Simulation summary

ωB97M-V/SMD//B3LYP-D4 with no outer waters predicts that [Cr(C4H3O6)(H2O)3] dissolved in water (octahedral, quartet, ligand bound by 1 alcohol O and 2 carboxyl O, protonated at alcohol O; ligand, in any protonation state: L-tartrate) has an IAO charge on Cr of 1.49 e, an IAO group charge of (2R,3R)-tartrate of -1.98 e, a mean IAO partial charge on the H₂O ligands of 0.16 e, an intrinsic atomic orbital (IAO) charge of the most positive hydrogen of 0.444 e and an atomic spin population of chromium of 2.92.
ωB97M-V/SMD//B3LYP-D4 with no outer waters gives [Cr(C2H5O7P2)(H2O)4] dissolved in water (octahedral, quartet, ligand bound by 2 phosphoryl O, protonated at alcohol O and phosphoryl O; ligand, in any protonation state: 1-hydroxyethane-1,1-diphosphonate) an IAO charge on Cr of 1.54 e, an IAO group charge of 1-hydroxyethane-1,1-bisphosphonate of -2.10 e, a mean IAO partial charge on the H₂O ligands of 0.14 e, an intrinsic atomic orbital (IAO) charge of the most positive hydrogen of 0.446 e and an atomic spin population of chromium of 2.91.